Simulation summary

Q: What does PBEsol give for diffusion of the pair of substitutional Mg and a vacancy on Al sites along the Σ5 (210)[001] symmetric tilt grain boundary in L12 Al3Sc (remark: not checked against measurements)?
A: The segregation energy from the same defect in bulk Al3Sc (negative if bound) is -1.13 eV.

Q: What does r2SCAN give for diffusion of the pair of substitutional Ta and a vacancy on Al sites along the coincidence interface of Al3Sc(111) with O-terminated α-quartz SiO2(0001) (matched at 3:4 surface cells, rotated by 30°, SiO2 strained by 1.7% and 1.7%) (remark: this method missed its lab check; an idealized interface; a lower structure may exist)?
A: The segregation energy from the same defect in bulk Al3Sc (negative if bound) is -2.37 eV.